According to RPBE at r²SCAN's lattice, H_i–Ca_Al in α-alumina (charge +1, C1 symmetry, local vibrational mode: the 3rd highest of 3, a bend or wag of H across its bond to O) has a vibrational frequency in the harmonic approximation of 1018 1/cm.

At the DFT-r2SCAN level, an O atom (bonded to 1 In, 1 Ga and 1 Zn; 3.28 Å from the defect) at interstitial H (charge -1; as H on metal; nearest metals In at 1.7 Å, In at 2.0 Å, Ga at 2.6 Å, Ga at 2.7 Å and Ga at 3.5 Å) in a-InGaZnO (In:Ga:Zn = 3:2:1) (remark: not checked against measurements; a learned potential made the glass; usually not the lowest form at this charge; without the cell's charged background, about 0.2 eV higher per unit of positive charge; with the core hole its sign may differ) shows a ΔE_B(O 1s, initial state) with respect to the pristine-film O average of -0.43 eV and an initial-state chemical shift of the O 1s XPS binding energy from the same atom's defect-free value of 0.23 eV.

According to PBE0-D3(BJ)//ωB97X-D3(BJ), the O-loss channel forming SF2⁻ in DEA to gaseous SOF2 (remark: not checked against measurements) has a thermochemical threshold at 0 K of 3.94 eV.

According to DFT-r2SCAN, manganese impurity atoms dissolved in zirconium nitride [Fm-3m, No. 225] (Δμ_i ≤ 0 and vacancy E_f ≥ 0 as the only bounds on the rich limits, no limits from other compounds) (remark: not checked against measurements) has a Zr-rich equilibrium activation enthalpy of interstitial diffusion, with its most stable site as the zero of energy of 5.39 eV and a N-rich equilibrium activation enthalpy of interstitial diffusion, with its most stable site as the zero of energy of 7.60 eV.

According to r²SCAN+rVV10, the reaction N-H* + HfCl4 → N-HfCl3* + HCl (first ligand exchange) on α-cristobalite SiO2(101) at a coverage of 4.9 NH2 nm⁻² (lateral cell area of 1.63 nm²) (remark: the surface is metastable, as it has a lower form) has a TS distance between the Hf and N atoms that become bonded of 2.20 Å, a transition-state interatomic distance of the N–H bond broken in the reaction of 1.41 Å, a transition-state interatomic distance of the Hf–Cl bond broken in the reaction of 3.99 Å and a lower bound on the imaginary frequency of the transition state of 409 1/cm.

At the DFT-PBEsol level, the Mg_B defect in cubic boron nitride (charge state +1, 2 unpaired electrons) (remark: rough, as its spin state depends on the k-points) shows a shortest Mg–N interatomic distance of 1.82 Å, a radial force constant of the shortest Mg–N pair of 20.4 eV/Å², a distance from Mg to each of its 2nd to 4th closest N neighbours of 1.85 Å and a Mg–N stretching force constant for the 2nd to 4th nearest N atoms of 16.6 eV/Å².

According to DFT-PBEsol, rock-salt indium monotelluride (at the r2SCAN equilibrium geometry) (remark: without dispersion, so weakly bound layers or chains may lie too far apart) has a G/A (ballistic) across (001) of 0.563 ×10¹⁵ S/m², a G/A (ballistic) across (110) of 0.637 ×10¹⁵ S/m² and a G/A (ballistic) across (111) of 0.662 ×10¹⁵ S/m².

At the HSE06 on r²SCAN geometries level, an O atom (bonded to 3 In and 1 Zn; 3.95 Å from the defect) at interstitial H (charge -1; as a hydroxyl; nearest metals Ga at 2.5 Å, In at 2.7 Å, In at 2.9 Å, In at 2.9 Å and Zn at 3.0 Å) in InGaZnO4 in the amorphous phase (remark: such values missed their lab check; a learned potential made the glass; it may ionize in a larger cell; metals trap two of the electrons, and in HSE06 such forms are almost never as stable as charge +1; includes a lasting rearrangement of the glass) shows an electric quadrupole coupling constant C_Q of the O-17 nucleus of 2.61 MHz.

According to RPBE//r²SCAN+rVV10, the reaction Co* + Cl* + CH3OH(g) → Co(OCH3)* + HCl(g) at a top Co atom (originally bonded to 5 Cl) on CoCl2(10-14) surface (A = 1.49 nm² per surface cell) (remark: not checked against measurements) has a reaction energy of the ligand uptake step of 0.66 eV.

According to scalar-relativistic r²SCAN, an isolated pair of neutral Co and Zr atoms (lowest electronic state found, spin-unrestricted) (remark: spin-contaminated, so the true ground state's may differ) has a N_α − N_β at R = 1.1 Å of 1, a N_α − N_β at R = 1.2 Å of 1 and a N_α − N_β at R = 1.3 Å of 1.

According to LAK on r²SCAN geometries, an O atom (bonded to 1 In, 1 Ga and 1 Zn; 3.21 Å from the defect) at an O vacancy holding one H (charge -1; as H on metal; the missing O was bonded to 1 In, 1 Ga and 1 Zn; nearest metals Ga at 1.9 Å, Zn at 1.9 Å, In at 2.2 Å, In at 3.5 Å and Ga at 3.5 Å) in a-InGaZnO (In:Ga:Zn = 2:1:2) (remark: such values missed their lab check; a learned potential made the glass; it may ionize in a larger cell; metals trap two of the electrons, and in HSE06 such forms are almost never as stable as charge +1) has an electric quadrupole coupling constant C_Q of the O-17 nucleus of 3.86 MHz.

According to ωB97M-V//ωB97X-D3(BJ), the gas-phase dissociation TeCl(NEtMe) → Te(NEtMe) + Cl (remark: not checked against measurements) has a bond cleavage energy at 0 K of 2.74 eV.

According to harmonic transition-state theory on r²SCAN+rVV10//rev-vdW-DF2, the reaction Ir(MeCp)(cod)* + O* → Ir(cod)* + cyclo[C(CH3)(O)CHCHCHCH]* on Ir(211) precovered with 7.7 O per nm² (1.82 nm² cell, cod: 1,5-cyclooctadiene) (remark: the same calculation in rev-vdW-DF2 missed its lab check on clean surfaces' barriers; an adsorbed state may be short-lived; the path may rise further; the barrier may be too low, as DFT didn't follow the whole path; only an estimate, as no saddle converged; may be too fast, as any rise to the separated fragments isn't counted) has a log10(k_f/s⁻¹) at 200 °C, per site at unit coverages of -9.7, a log10(k_f/s⁻¹) at 300 °C, per site at unit coverages of -6.2 and a log10(k_f/s⁻¹) at 400 °C, per site at unit coverages of -3.7.

At the transition-state theory on optB88-vdW//r²SCAN+rVV10 level, MoCl5 adsorbed on fully OH-covered 4H-SiC(0001) with one OH on each top Si site (lateral cell area 0.98 nm², under 10 Pa of gas) (remark: not checked against measurements; on the hexagonally stacked one of this polytype's two terraces) shows a lg θ_eq for molecular adsorption at 250 °C, with no reactions considered of -8.0.

At the ωB97M-V//ωB97X-D3(BJ) level, the gas-phase ion-pair formation e⁻ + SeCl(SH) → SeCl⁺ + SH⁻ + e⁻ (remark: not checked against measurements) shows a thermochemical threshold at 0 K of 9.42 eV.

At the r²SCAN ΔSCF on HSE06 geometries level, a Si atom (bonded to 4 O at 1.58 to 1.75 Å; 2.3 Å from the defect's centre; 2.5 Å into the amorphous SiO2 from the interface) at interstitial H (charge +1; 1.2 Å into the amorphous SiO2 from the interface) in a stack of Si(111) with an overlayer of SiO2 (remark: atoms' shifts narrowly missed their lab check; one small model of the interface; a lower structure may be missing; the frozen core made Si's shifts 12% too large in test molecules; includes this model's interface dipole) shows a Si 2p CLS vs. the average BE inside defect-free Si of 4.97 eV.